According to DFT (PBEsol), a germanium dopant on a lead site in a sheet of PbFAt (substituted fraction x = 1/8) (remark: doubtful) has an ionization energy of 5.72 eV.
At the r2SCAN+D3(BJ)-ATM level, ilmenite-type ZnTiO₃(10-11) surface (16.7 Å thin film) shows an ionization energy of 6.94 eV.
At the sX-LDA level, KYTe₂(10-10) surface (space group No. 166) (7.7 Å thin film) shows an ionization energy of 4.86 eV.
According to r2SCAN meta-GGA, the (010) surface of Ca5As4P4 (space group C2/m) (18.1 Å film) has an ionization energy of 3.78 eV.
Experiment gives TiO2 (anatase, I41/amd) an ionisation energy of 7.3 eV (valence band maximum relative to vacuum). At the MS2 level, ramsdellite TiO₂(100) surface (9.4 Å thin film) shows an ionization energy of 8.18 eV.
At the r2SCAN+rVV10 level, YBiV₂O₈(100) surface (space group No. 119) (7.2 Å thin film) shows an ionization energy of 7.47 eV.
At the HSE06 hybrid DFT level, ordered In₀.₅Ga₁.₅NAs(11-20) surface (space group No. 156) (5.4 Å thin film) shows an ionization energy of 5.46 eV.
According to DFT (PBEsol), In₄NP₃(11-20) surface (space group No. 156) (4.0 Å thin film) has an ionization energy of 5.44 eV.
At the HSE06 hybrid DFT level, TlHF₂(100) surface (space group No. 140) (5.9 Å thin film) shows an ionization energy of 7.86 eV.
According to LAK, Ag₂SiS₃(100) surface (space group No. 36) (5.7 Å thin film) has an ionization energy of 5.94 eV.
According to rev-vdW-DF2, beta-LiAlH₄(001) surface (7.8 Å thin film) has an ionization energy of 6.82 eV.
At the DFT (PBEsol) level, a bromine dopant on an iodine site in a sheet of AcPtI (12.5% Br doping) shows an ionization energy of 4.74 eV.
According to HSE06 hybrid DFT, a vanadium dopant on a molybdenum site (site 3 of 3) in a sheet of ordered W₀.₄Mo₀.₆S₀.₄Se₁.₆ (substituted fraction x = 1/6) (remark: doubtful) has an ionization energy of 5.57 eV.
According to DFT-LDA, ordered Cd₀.₄Hg₀.₄Zn₀.₂S(100) surface (space group No. 119) (6.1 Å thin film) has an ionization energy of 5.68 eV.
At the HISS level, SrNiTeO₆(11-20) surface (space group No. 149) (7.5 Å thin film) (remark: doubtful: the cells may be in different spin or electronic states, so their differences needn't come from the stated change) shows an ionization energy of 8.22 eV.
According to r2SCAN meta-GGA, ordered Sc₂CS₀.₅Se₀.₅(11-20) surface (space group No. 187) (3.4 Å thin film) has an ionization energy of 4.48 eV.